DFT results

| Crystal | Space group | Functional | Conduction-band effective mass [m_e] |
|---|---|---|---|
| orthorhombic Ba₃NbP₃O | Pnma | r2SCAN+rVV10 | 1.20 |
| monoclinic K₂SrUSe₄ | P2/m | r2SCAN+rVV10 | 3.00 |
| Rb2MnNp2S6 | C2/m | r2SCAN+rVV10 | 28.00 |
| tetragonal MgTiN₂ | I4₁/amd | r2SCAN meta-GGA | 0.33 |
| monoclinic Cd₂(SO₄)(OH)₂ | C2/c | r2SCAN meta-GGA | 0.43 |
| triclinic (NH₄)₂In₂B₂P₄O₁₆(OH)₂ | P1̄ | r2SCAN meta-GGA | 0.62 |
| rhombohedral K₅HF₄ | R3̄m | r2SCAN meta-GGA | 0.56 |
| triclinic C₂₀H₁₄O₄ | P1̄ | r2SCAN+rVV10 | 6.20 |